Simulation summary

trigonal WVS3Se [P3m1] by HSE06 => highest spin moment of any atom 1.043 μ_B